DFT results

compound  symmetry  system  theory  remark  result
AgIrMoW  -  (001) thin film, ≈10-Å-thick layer with the outermost Mo substituted by Nb, indices in the ordered crystal's lattice basis  DFT-LDA  -  N(E) within ~0.2 eV of E<sub>F</sub> 0.750 states/eV per atom
MoCrCN  P3m1  (11-20) surface plane, 5.6 Å thick film  BEEF-vdW  -  N(E) within ~0.2 eV of E<sub>F</sub> 0.835 states/eV per atom
Cr<sub>3</sub>CAs  Cmcm  (110) surface plane, 5.6 Å thick film  GGA-PBEsol  not the ground state  N(E) within ~0.2 eV of E<sub>F</sub> 0.765 states/eV per atom; DOS spin polarization near E<sub>F</sub> 43.61 %; largest single-site spin moment (m<sub>max</sub>) 2.049 μ_B
heazlewoodite (nickel subsulfide)  -  (0001) surface plane, 7.0 Å thick film  r2SCAN+rVV10  -  N(E) within ~0.2 eV of E<sub>F</sub> 0.994 states/eV per atom